DFT results

compound  symmetry  theory  V/N [A^3/atom]
Ni₃CoMn₆  P4mm  MEAM (force field)  11.8
AuLaTe₂  Pc  MACE-MPA-0+D3(BJ) (machine-learned potential)  36.0